hexagonal germanium dioxide, complex of an Y substitutional on Ge and a P substitutional on Ge (YGe–PGe), charge +1, spin 1/2, about C1 symmetry, nucleus: Ge with 4 O at 1.73 to 1.81 Å, 1.81 Å from the atom with the most spin by r2SCAN on HSE06 geometries (remark: a lower, rearranged state exists; the isotropic part lacks core polarization) => isotropic ⁷³Ge hyperfine constant 20.0 MHz, anisotropic ⁷³Ge hyperfine coupling constant b (A∥ = a + 2b) 0.45 MHz
zinc blende GeSi, Tc substitutional on Si (TcSi), an ordered alloy, charge 0, spin 1/2, about D2d symmetry, nucleus: Ge with 4 Si at 2.40 to 2.41 Å, 6.06 Å from the atom with the most spin, mean of 8 alike by PBEsol on HSE06 geometries (remark: another electronic state than HSE06's; not a gapped ground state in this method; the isotropic part lacks core polarization) => isotropic ⁷³Ge hyperfine constant 0.06 MHz, anisotropic ⁷³Ge hyperfine coupling constant b (A∥ = a + 2b) 0.09 MHz
diamond-cubic Ge (Fd-3m), Ga on Ge's site next to a vacancy of Ge, at the measured lattice, charge -2, spin 1/2, about Cs symmetry, nucleus: Ge with 4 Ge at 2.45 to 2.48 Å, 4.29 Å from the atom with the most spin, mean of 2 alike by r2SCAN on HSE06 geometries (remark: probably depends on the cell's size; sensitive to the k-mesh; the isotropic part lacks core polarization) => isotropic ⁷³Ge hyperfine constant -4.76 MHz, anisotropic ⁷³Ge hyperfine coupling constant b (A∥ = a + 2b) -1.25 MHz